## LiCdAuSn (F-43m)
PBEsol results
cell volume per atom: 18.8 Å3/atom

## BiPFe2O6 (No. 160), spins ferromagnetic
PBEsol results
cell volume per atom: 12.0 Å3/atom

## HfZrO4 (I-4m2)
r2SCAN results
cell volume per atom: 14.1 Å3/atom

## Cu2Ru2AsSb (P4mm)
PBE results
cell volume per atom: 16.5 Å3/atom